Computed values

Task: estimate the ωB97M-V//r²SCAN+rVV10 result for the reaction Al(hfac)2* + F* → Al vacancy + AlF(hfac)2(g) at a top Al atom (originally bonded to 5 F) on amorphous AlF3 model (1.39 nm² cell) (remark: not checked against measurements; crowded by its periodic images; one site of one small amorphous model).
Answer: desorption energy of the etch product 3.83 eV

Q: What does RPBE//r²SCAN+rVV10 give for the reaction Hf(CH3)2* + 2 Cl* → Hf vacancy + HfCl2(CH3)2(g) at a top Hf atom (originally bonded to 4 O and 3 Cl) on chlorinated (-111)-oriented slab of monoclinic HfO2 with 9.2 × 10¹⁴ chlorine atoms per cm² (1.31 nm² cell) (remark: not checked against measurements; includes the strain of a crowded layer; may include a rearrangement of the surface)?
A: The desorption energy of the etch product is -0.37 eV.

Task: estimate the RPBE//r²SCAN+rVV10 result for the reaction Al(Me2amd)* + 2 F* → Al vacancy + AlF2(Me2amd)(g) (Me2amd = N,N'-dimethylacetamidinate) at a top Al atom (originally bonded to 2 O and 2 F) on a-Al2O3 with 7.2 F/nm² (1.11 nm² cell) (remark: not checked against measurements; one patch of a glass that a learned potential made; the surface is metastable, as it has a lower form).
Answer: desorption energy of the etch product 1.04 eV

Task: estimate the RPBE//r²SCAN+rVV10 result for the reaction Zr(Me2amd)3* + F* → ZrF(Me2amd)3(g) (Me2amd = N,N'-dimethylacetamidinate) at the added Zr atom (originally bonded to 6 F) on β-ZrF4(100) carrying one extra ZrF4 formula unit (1.54 nm² cell) (remark: not checked against measurements; a state may be metastable).
Answer: desorption energy of the etch product 0.05 eV

Task: estimate the HSE06-D3(BJ)//r²SCAN+rVV10 result for the reaction HfH3* + F* → Hf vacancy + HfH3F(g) at a top Hf atom (originally bonded to 6 F) on amorphous HfF4 model (1.39 nm² cell) (remark: not checked against measurements; includes a rearrangement of the surface; one site of one small amorphous model).
Answer: desorption energy of the etch product 3.75 eV

Q: What does r²SCAN+rVV10 give for the reaction Ga(CH3COO)2* + F* → Ga vacancy + GaF(CH3COO)2(g) at a top Ga atom (originally bonded to 3 F and 2 O) on surface-fluorinated β-Ga2O3(010), 11.6 F nm⁻² (1.37 nm² cell) (remark: not checked against measurements; a state may be metastable; the surface is metastable, as it has a lower form)?
A: The desorption energy of the etch product is 6.07 eV.